First-principles data

## MoNi3 (Pmmn)
OFR2 results
average DOS within approximately ±0.2 eV of the Fermi level: 0.785 states/eV per atom

## PdAu₄Ag₄ (I4/mmm)
r2SCAN+D3(BJ) results
average DOS within approximately ±0.2 eV of the Fermi level: 0.233 states/eV per atom

## VMo₃ (Fm-3m)
OFR2 results
average DOS within approximately ±0.2 eV of the Fermi level: 0.537 states/eV per atom
Fermi-surface average of v_F: 6.316 10⁵ m/s

## CaScSb (I4/mmm)
PBEsol results
average DOS within approximately ±0.2 eV of the Fermi level: 1.193 states/eV per atom
Voigt–Reuss–Hill shear modulus: 30.23 GPa
Hill-averaged Young's modulus: 76.09 GPa
single-crystal elastic constant C11: 87.24 GPa
single-crystal elastic constant C12: 31.47 GPa
single-crystal elastic constant C13: 33.39 GPa

## PtNiCu₆ (C2/m), (010) slab, slab thickness = 7.3 Å
PBEsol results
remark: doubtful
average DOS within approximately ±0.2 eV of the Fermi level: 0.536 states/eV per atom

## SrAuP (I4₁md), (100) slab, slab thickness = 8.5 Å
rev-vdW-DF2 results
average DOS within approximately ±0.2 eV of the Fermi level: 0.379 states/eV per atom

## Sc₂HfB₆ (P6/mmm), (10-10) slab, slab thickness = 18.8 Å
HSE06 results
average DOS within approximately ±0.2 eV of the Fermi level: 0.225 states/eV per atom

## NiAg₂Cu₄ (R3m), (11-20) slab, slab thickness = 6.6 Å
r2SCAN+rVV10 results
average DOS within approximately ±0.2 eV of the Fermi level: 0.393 states/eV per atom
spin polarization near E_F: -20.68 %
largest single-site spin moment (m_max): 0.887 μ_B